First-principles data

Task: estimate the LAK on r2SCAN geometries result for an O atom (bonded to 1 In, 1 Ga and 2 Zn; 2.31 Å from the defect) at an O vacancy (charge 0; the missing O was bonded to 1 In and 2 Ga; nearest metals Ga at 1.4 Å, Ga at 1.5 Å, In at 2.3 Å, In at 3.3 Å and In at 3.7 Å) in a-InGaZnO₄ model prepared by cooling at 270 K/ps (remark: such values missed their lab check; a learned potential made the glass; includes a lasting rearrangement of the glass).
Answer: NQCC C_Q for ¹⁷O -0.95 MHz

Q: What does DFT (r2SCAN) give for an extra C atom in amorphous WSi2 (mean over cells, at the most stable site) (remark: a learned potential made the glass)?
A: The distance from C to the nearest host atom is 1.91 Å and the coordination number of C is 5.